Simulation summary

crystal, case, method, remark, harmonic vibrational frequency of the O-H stretch [cm-1], d(O–H) [Å], H Bader charge [e]
interstitial H in a-InGaZnO4 cooled at a rate of 270 K ps⁻¹, "in charge state +1, bonded as H–O(Ga)2 with O–Ga distances 1.85, 1.99 Å, next O 1.71 Å from H", r2SCAN, a learned potential made the glass; this method's wavenumbers just missed their lab check, 3356, 0.982, 0.62